First-principles data

formula; theory; rise of pressure for each kelvin at fixed volume and 300 K by r2SCAN [MPa/K]
AlB2-type zirconium diboride; r²SCAN; 3.58